DFT-r2SCAN run on As2 Ga4 O11 (P2_1/c) finished: formation energy = -1.66 eV per atom
DFT-r2SCAN run on Al2 N3 Sc1 (Pmn2_1) finished: density = 3.54 g/cm³, energy above competing phases = 131 meV/atom, cohesive energy = 5.95 eV/atom
r²SCAN+rVV10 run on ZnSnSb2 (zinc tin antimonide) (I-42d) finished: least Grüneisen parameter of a zone-centre line above 50 cm⁻¹ = -0.43, highest zone-centre line's Grüneisen parameter = 1.79, highest Raman-active line's slope with pressure = 7.33 cm⁻¹ per GPa, highest zone-centre line's slope with pressure = 7.33 cm⁻¹ per GPa, highest vibration at Γ, without the longitudinal shift = 205 cm⁻¹, bulk modulus under hydrostatic pressure = 50 GPa
DFT-HSE06 run on PdS2 (palladium disulfide) (P2_1/c) finished: calculated least direct gap = 1.93 eV
DFT-r2SCAN run on B4 Co1 Er1 (Pbam) finished: shear modulus = 184 GPa, Young's modulus = 425 GPa
r²SCAN+rVV10 run on Ir1 Ni2 Rh2 (C2/m) finished: bulk modulus = 266 GPa
DFT-r2SCAN run on C2 Ca1 Hf3 N2 (R-3m) finished: bulk modulus = 209 GPa
DFT-r2SCAN run on Hf1 Ni1 Ta1 (P4/mbm) finished: net magnetic moment = 0.00 μB per atom
DFT-r2SCAN run on B2 C1 Hf2(10-14) surface (P6_3/mmc) finished: surface energy = 3.01 J/m²
DFT-r2SCAN run on Ag2AuIrS4 (Pbam), (100) surface finished: surface energy = 0.60 J/m²
r²SCAN, quasi-harmonic to first order run on Cu3As (tricopper arsenide) (Pmmn) finished: mean linear thermal expansion at 300 K by r2SCAN = 23.6 10⁻⁶/K, mean Grüneisen parameter at 300 K by r2SCAN = 2.86, thermal pressure coefficient at 300 K by r2SCAN = 8.93 MPa/K
DFT-HSE06 run on CuPt-ordered InGaSb2 (R3m) (remark: without spin-orbit coupling) finished: calculated band gap = 0.16 eV [observed: Ga0.5In0.5Sb (alloy, F-43m): band gap = 0.34 eV]
r²SCAN+rVV10 run on As3 Hg2 Mo2 P1 Se4 (Pm) finished: net magnetic moment = 0.00 μB per atom
r²SCAN+U run on Gd1 Mo5 O8 (P2_1/c) finished: calculated band gap = 1.60 eV
DFT-r2SCAN run on Bi2 Mo1 O6(131) surface (Aea2) finished: surface energy = 0.56 J/m²
r²SCAN+rVV10 run on C2 Si3 (R3m) finished: width of the hyperbolic range of photon energy = 0.15 eV, chroma C* = 11, lightness L* = 57, redness a* = -6, yellowness b* = 9, least plasma energy over polarisations = 1.96 eV
DFT-r2SCAN run on As1 In1 Mg4 Se4(10-14) surface (R3m) finished: surface energy = 0.63 J/m²
derived from HSE06, and from the Bethe-Salpeter equation (on r²SCAN's bands, from G0W0's gap), with any spin-orbit correction run on Hf2 O13 Ti2 V2 (Cmm2), gap: G0W0 finished: photon energy of the first bright exciton, with its try's spin-orbit shift = 2.85 eV
DFT-r2SCAN run on Ca7 La1 Pt2(110) surface (C2/m) finished: work function = 2.65 eV
r²SCAN+rVV10 run on HfRhBi (F-43m), (100) surface (remark: may be polar) finished: surface energy = 2.03 J/m²
DFT-r2SCAN run on Hf3 Si1 (I-4) finished: volume = 19.8 Å³ per atom
DFT-r2SCAN run on Mg2HgZnSb4 (Pc), (100) surface finished: surface energy = 0.42 J/m²
DFT-r2SCAN run on Ge5 O12 Pb1 (P2) finished: shear modulus = 120 GPa, Young's modulus = 306 GPa
DFT-HSE06 run on CsLiWO4 (cesium lithium tungstate) (I-4) finished: calculated band gap = 6.21 eV